DFT results

a free-standing (112) slab of tetragonal (P42/nmc) ZrO2 with 8 cation layers (Miller indices referred to a 3.6 × 3.6 × 5.2 Å cell, 3 H2O adsorbed per 37 Å² surface cell on each side) was studied in r2SCAN+rVV10 (remark: this method missed its lab check; the bare film is only metastable; it may have no barrier to the lower form; only metastable), where its energy change from the bare film (per H2O taken up, negative if favorable) equals -1.609 eV. a free-standing (101) slab of polar orthorhombic (Pca21) HfO2 with 4 cation layers (P along [001], double-sided H2O adsorption (3 per face) with 1 H⁺ removed at P+ and re-adsorbed at P−, all per 36 Å² cell) was studied in one-shot HSE06 on r2SCAN+rVV10 orbitals and geometries (remark: not checked against measurements; the bare film is only metastable), where its energy change from the bare film (per cell, taking up H2O, negative if favorable) equals -8.292 eV.